Simulation summary

When cyclo[C(CHC)CCHCHCH](ads) on RuAl(100), Al-terminated is calculated with optB88-vdW//rev-vdW-DF2 (remark: the same calculation in rev-vdW-DF2 missed its lab check), the formation energy relative to CH₄(g) and H₂(g) is 8.68 eV.

When adsorbed Co(CH₃NC(CH₃)NCH₂) on Co(0001) is calculated with RPBE//rev-vdW-DF2 (remark: the same calculation in rev-vdW-DF2 missed its lab check), the energy of formation from Co(s), CH₄(g), NH₃(g) and H₂(g) is 6.33 eV.

When adsorbed CH₃CCHCCH₂ on the Si-terminated (011) facet of PtSi (axes chosen so that b < a < c) is calculated with rev-vdW-DF2 (remark: this method missed its lab check), the formation energy relative to CH₄(g) and H₂(g) is 4.28 eV.

We ran HISS on chlorine interstitial (Cl_i) in a-In-Ga-Zn-O with In:Ga:Zn = 3:2:1 (vs. ½Cl₂, Fermi level set to the CB edge, relaxed site structure for q = -1: twofold-coordinated chloride, r(Cl–In) = 2.66 Å and 2.75 Å) (remark: a learned potential made the glass; not checked against measurements; one site in one model; includes a lasting rearrangement of the glass) and found that its formation energy at charge -1 is -0.32 eV.

We ran r²SCAN+rVV10//rev-vdW-DF2 on Ni(CH2CHCH2)Cp adsorbed on Ni/Si-terminated NiSi(010) (axes b < a < c) (remark: the same calculation in rev-vdW-DF2 missed its lab check) and found that its formation energy (against Ni(CH2CHCH2)Cp(g)) is -2.52 eV and its formation energy referenced to solid Ni and gas-phase CH₄ and H₂ is 8.38 eV.

When CC(O)C(O)O* on Cu(111) is calculated with optB88-vdW//rev-vdW-DF2 (remark: the same calculation in rev-vdW-DF2 missed its lab check), the formation energy taking CH₄(g), H₂O(g) and H₂(g) as reference states is 6.96 eV.

We ran HISS on a single Cl-for-O substitution in amorphous-phase Ga₂O₃ (O position with first-shell Ga at 1.81, 1.89, 1.90 Å in the undefected host, E_F at the CB minimum, (1/2)Cl₂ and (1/2)O₂ as energy references) (remark: a learned potential made the glass; not checked against measurements; one site in one model; the ion has left its site, so it's more like an interstitial near a neutral vacancy) and found that its formation energy at charge -1 is 2.74 eV.

When MoH adsorbed on the Si-terminated (101̄1) surface of hexagonal MoSi₂ is calculated with rev-vdW-DF2 (remark: this method missed its lab check), the reaction energy for formation from Mo(s) and H₂(g) is 0.84 eV.